Q: What does vdW-DF-cx give for a (010)-oriented surface of orthorhombic Y3RhPd2InSn2 [Amm2, no. 38] (slab thickness = 19.9 Å)?
A: The workfunction is 3.04 eV.